First-principles data

1. Cu3Ag5 [C2/m, no. 12]: GGA-PBEsol formation energy 0.06 eV/atom